[r2SCAN] Li₂BiNbO₆(112̄0) surface [R3̄, no. 148], 7.9 Å thick film: electron affinity = 5.8 eV